Calculated properties

Formula & Symmetry & System & lab value & Method & net spin moment [μB/atom] \\
\hline
bismuth ruthenium iron oxide Bi2RuFeO6 & P4/mmm & - & - & optB86b-vdW+U+SOC & 0.6 \\
intermetallic FeMn3Pd3 & P1 & - & - & LDA & 0.0 \\
Pd3PtNi6 & Pm & Pm order with 54% unlike pairs & - & HSE06 & 0.7 \\
thallium manganese fluoride Tl2MnF4 & I4/mmm & - & - & N12 & 0.7 \\
intermetallic MnGaSn & I4/mmm & spins ferromagnetic & - & MN15-L & 1.1 \\
MnFeCoNi & R3m & +4.5% biaxial strain in the (0001) plane, other dimensions held & unstrained MnFeCoNi (fcc, Fm-3m): saturation moment per atom = 0.19 μB (as-cast, not at 0 K) & PBEsol & 0.9 \\
CdCo2AsP & I4mm & - & - & HISS & 0.3 \\
FeRh4ZnCd2 & P4/mmm & on the lattice of FeRh4ZnIn2 & - & rVV10 & 0.6 \\
intermetallic RuFeCo4 & Pmmm & - & - & PBEsol+SOC & 1.2 \\
intermetallic Co3Sn4 & R-3m & on the lattice of Rh3Sn4 & - & HSE06 & 0.6 \\
CsKUBr6 & F-43m & - & - & PBEsol+U & 0.2 \\
intermetallic Nb4W5Co & P4/mmm & - & - & WC & 0.2 \\